Computed values

formula, functional, shortest nearest-neighbor distance across the interface [Å], interface dipole [eV]
"tetragonal YSi₂(001) deposited on cubic ZnTe(110), coincidence cell 2", r2SCAN+rVV10, 2.31, 0.0814
P63/mmc Pt2Si3(10-10) on Pnma Sb2S3(100), r2SCAN+rVV10, 2.15, 0.402
"Im-3m Mo(110) on R-3m RbNdO2(10-14), fit 2", r2SCAN+rVV10, 1.98, 3.84
hexagonal MoP(101̄1) deposited on trigonal TiS₂(0001), r2SCAN+rVV10, 2.41, -1.29
cubic Rh(110) deposited on orthorhombic Ca₂Ge(011), r2SCAN+rVV10, 2.45, 2.07
cubic NaCl(100) deposited on cubic ZnAl₂O₄(100), r2SCAN+rVV10, 2.13, -2.13
cubic HoS(100) deposited on tetragonal AlGaAs₂(100) [zincblende (110)], r2SCAN+rVV10, 2.86, -2.58
cubic Cu(100) deposited on orthorhombic AgCu₂PS₄(010), r2SCAN+rVV10, 2.25, 0.0577
cubic CoSi(100) deposited on hexagonal CdS(112̄0), r2SCAN+rVV10, 2.23, -0.250
cubic HoMg(110) deposited on orthorhombic P(010), r2SCAN+rVV10, 2.74, -0.715
orthorhombic TiSi(001) deposited on monoclinic Bi₂O₃(111̄), r2SCAN+rVV10, 1.74, 0.303
cubic Pt(111) deposited on trigonal BaMg₂Sb₂(0001), r2SCAN+rVV10, 2.57, 2.39
hexagonal Co(0001) deposited on trigonal Mg₃Sb₂(101̄1), r2SCAN+rVV10, 2.56, 1.93
Fm-3m Pt(100) on I4/mmm Ba2ZrS4(001), r2SCAN+rVV10, 2.26, 2.77
hexagonal NiSb(101̄0) deposited on cubic SrN₂O₆(100), r2SCAN+rVV10, 3.12, -0.250
Cmcm ZrSi(111) on Pnma YF3(010), r2SCAN+rVV10, 2.20, 0.546
orthorhombic Cu₂SnTe₃(010) deposited on cubic Cu₃TaS₄(110), r2SCAN+rVV10, 2.31, 0.0833
"Fm-3m Ir(111) on R-3c LaAlO3(0001), fit 3", r2SCAN+rVV10, 2.13, 2.11
cubic CoSi₂(111) deposited on orthorhombic SnS(100), r2SCAN+rVV10, 2.76, 0.775
monoclinic MoTe₂(001) deposited on tetragonal LaOBr(001), r2SCAN+rVV10, 3.62, 0.0202
Fm-3m TiN(100) on Pa-3 RuTe2(100), r2SCAN+rVV10, 2.92, -1.75
TaN(112̄0) (P6̄m2) deposited on cubic BN(110), r2SCAN+rVV10, 1.53, -1.33
rhombohedral Sb(0001) deposited on tetragonal SnO(001), r2SCAN+rVV10, 3.55, 0.263
P63/mmc Nd(0001) on Cmcm NaAlF4(010), r2SCAN+rVV10, 2.64, 2.21